Calculated properties

Task: estimate the r2SCAN result for trigonal Cs3 F9 Li2 Pb1 (space group P-3m1).
Answer: ΔE(VB1–VB2) 0.00 eV

Task: estimate the r2SCAN result for α-BaZn2As2 (space group Pnma).
Answer: ΔE(VB1–VB2) 0.05 eV

Q: What does r²SCAN+rVV10 give for C18H36Cl4N8O6Pt (space group P-1)?
A: The ΔE(VB1–VB2) is 0.01 eV.

Task: estimate the r2SCAN result for monoclinic Ba1 Ce2 O6 Sr1 (space group P2$_1$/m).
Answer: ΔE(VB1–VB2) 0.00 eV

Task: estimate the r2SCAN result for orthorhombic As1 Ca5 N5 (space group Pbcm).
Answer: ΔE(VB1–VB2) 0.00 eV

Q: What does r2SCAN give for trigonal K1 O8 P3 (space group P-3)?
A: The ΔE(VB1–VB2) is 0.00 eV.

Task: estimate the r2SCAN result for monoclinic N4 Os1 Sr2 (space group P2$_1$/m).
Answer: ΔE(VB1–VB2) 0.16 eV

Task: estimate the r²SCAN+rVV10 result for trigonal Bi1 Cl1 Te1 (space group P3m1).
Answer: ΔE(VB1–VB2) 0.38 eV

Task: estimate the r²SCAN+rVV10 result for orthorhombic Fr1 K3 S2 (space group Pmc2$_1$).
Answer: ΔE(VB1–VB2) 0.08 eV

Q: What does r2SCAN give for orthorhombic Cl11 Cs1 Nb4 (space group Pmma)?
A: The ΔE(VB1–VB2) is 0.02 eV.

Q: What does r2SCAN give for cubic Ba1 Na1 Nb1 O6 Ti1 (space group F-43m)?
A: The ΔE(VB1–VB2) is 0.00 eV.

Task: estimate the r2SCAN result for rhombohedral Br1 Cs1 O3 (space group R3m).
Answer: ΔE(VB1–VB2) 0.11 eV

Task: estimate the r2SCAN result for orthorhombic O2 Sr1 Zn1 (space group Pnma).
Answer: ΔE(VB1–VB2) 0.00 eV

Q: What does r²SCAN+rVV10 give for monoclinic Er2 Hf1 K2 Se6 (space group C2/m)?
A: The ΔE(VB1–VB2) is 0.01 eV.

Task: estimate the r2SCAN result for orthorhombic Cu1 Lu1 Pb1 S3 (space group Cmcm).
Answer: ΔE(VB1–VB2) 0.00 eV

Q: What does r²SCAN+rVV10 give for orthorhombic Au1 Cd1 Rb1 S2 (space group Pcca)?
A: The ΔE(VB1–VB2) is 0.21 eV.

Task: estimate the r2SCAN result for monoclinic In1 O3 Ta1 (space group C2/m).
Answer: ΔE(VB1–VB2) 0.20 eV

Q: What does r2SCAN give for Fr2KScF6 (space group Fm-3m)?
A: The ΔE(VB1–VB2) is 0.00 eV.

Task: estimate the r²SCAN+rVV10 result for tetragonal Ag2 Si1 Te4 Zn1 (space group I-4).
Answer: ΔE(VB1–VB2) 0.10 eV

Task: estimate the r2SCAN result for tetragonal Ag1 Ba1 Ge1 Li1 S4 (space group I-4).
Answer: ΔE(VB1–VB2) 1.05 eV

Task: estimate the r2SCAN result for tetragonal In2 S4 Zn1 (space group P-42m).
Answer: ΔE(VB1–VB2) 0.00 eV

Q: What does r²SCAN+rVV10 give for monoclinic C$_8$H$_2$O$_4$Br$_4$ (space group C2/m)?
A: The ΔE(VB1–VB2) is 0.40 eV.

Q: What does r2SCAN give for La2TiNbN5 (space group Cmc21)?
A: The ΔE(VB1–VB2) is 0.00 eV.

Task: estimate the r2SCAN result for K2PbHgO4 (space group P2/m).
Answer: ΔE(VB1–VB2) 0.35 eV